- bare W(110) slab, surface W atom (bonded to 10 W, and to Si and I of the adsorbate; 0.1 Å above the adsorbate-free surface's top heavy atom; one of 2 alike) beside intact adsorbed SiH2I2, surface coverage 0.88 nm⁻²: r2SCAN on r2SCAN+rVV10 geometries (remark: at best metastable, as a reacted form is lower) Bader charge on W in the ground state 0.16 e, net Bader charge of the core-ionized tungsten atom, core-hole charge included -0.45 e